chalcopyrite ZnSiP2 in I-42d, Mn substituting for Si, 1 in 10 | PBEsol | substitution energy E_sub: 1.66 eV
Nb₄CrN₅(001) slab in I4/m, #87, 6.5 Å thick | r²SCAN+rVV10 | density of states N(E) averaged over approximately E_F ± 0.2 eV: 0.380 states/eV per atom | spin polarization near the Fermi level: 38.66 % | maximum local spin moment: 2.987 μ_B
Zr₂Fe₃Si(10-10) slab in P6₃/mmc, #194, 12.8 Å thick | HISS | WF: 3.72 eV
Ca₂AgCu₂(010) slab in C2/c, #15, 11.1 Å thick | HSEsol (remark: doubtful: it includes the strain energy of another functional's geometry) | surface energy: 0.84 J m⁻²